- RuTa3Se8 [Imm2]: r2SCAN+rVV10 mean Bader effective charge QB of Ru 0.36 e, mean Bader effective charge QB of Ta 1.65 e, mean Bader effective charge QB of Se -0.67 e
- Zn3AgCa4 [R-3m]: r²SCAN reflectivity for light of wavelength 450 nm 48 %, reflectivity for light of wavelength 550 nm 45 %, reflectivity for light of wavelength 633 nm 51 %, reflectivity for light of wavelength 650 nm 60 %
- BaV10O17 [C2/c]: HSE maximum absolute site-projected moment within V spheres 1.49 μ_B
- PuUNa2Br8 [P2/m]: r2SCAN+U uranium 6d occupation number per atom 1.7, uranium 5f occupation number per atom 3.2, band center ε_5f − E_VBM of occupied U states -0.21 eV, plutonium 6d occupation number per atom 1.8, plutonium 5f occupation number per atom 5.3, band center ε_5f − E_VBM of occupied Pu states -1.88 eV